DFT results

Within PBEsol, ScAlO3 [P21/m] (-1.5% biaxial strain in the (100) plane) is found to have a calculated band gap of 4.89 eV.
Within PBEsol+SOC, C6 Nb1 Ti5 [P-3m1] is found to have a density of states within about 0.4 eV of the Fermi level of 0.228 states/eV per atom.